Calculated properties

Formula	Space group	System	Theory	Remark	Result
lithium thallium aluminum fluoride LiTl2AlF6	#225	-	mBJ	-	calculated E_g (direct) 5.698 eV
TiCoAg	I4mm	-	DFT-HSE06	-	C44 82.46 GPa; polycrystalline Poisson's ratio ν (Hill average) 0.306
Ti3N4	C2/m	-	r2SCAN0	-	calculated E_g (direct) 2.134 eV
cobalt titanium nickel nitride CoTiNi2N	#123	-	MS0	-	density of states within about 0.4 eV of the Fermi energy 0.611 states/eV per atom; spin polarisation in the vicinity of the Fermi level 31.71 %; largest single-site spin moment (m_max) 1.372 μ_B
Mg3Sc3Rh2	P-62m	-	PET-OMat-S (machine-learned potential)	without LO-TO splitting	highest phonon wavenumber at q = 0 (without LO–TO splitting) 286 cm^-1
W4Pd intermetallic	#69	-	DFT-r2SCAN	without LO-TO splitting	highest phonon wavenumber at q = 0 (without LO–TO splitting) 217 cm^-1
ordered W1.5Mo0.5Ru	#65	in the Nb3MoRu2 lattice	DFT-HSE06	-	calculated electronic band gap 0.0 eV
ScPdAg4 intermetallic	#216	-	DFT-r2SCAN	-	mass density 8.939 g/cm^3; avg. NN distance r_NN 2.825 Å; lattice parameter a 7.566 Å; ⟨d_NN⟩ (Sc site, 16-fold coordination) 3.172 Å
HfRu2P2	I4/mmm	-	DFT-r2SCAN	-	lowest optical phonon frequency at Γ (imaginary shown as negative) 76.52 cm^-1
aluminum tin oxide Al2Sn4O11	#2	-	DD-r2SCANH	-	calculated electronic band gap 4.5 eV
ordered WS0.75Se1.25	#156	-	GFN1-xTB (tight binding)	doubtful: it relaxed to a cell whose proportions differ from the given one's by over 8%	calculated electronic band gap 0.7 eV
niobium zirconium carbide NbZr2C	#63	-	DFT-HSE06	without LO-TO splitting	highest phonon wavenumber at q = 0 (without LO–TO splitting) 513 cm^-1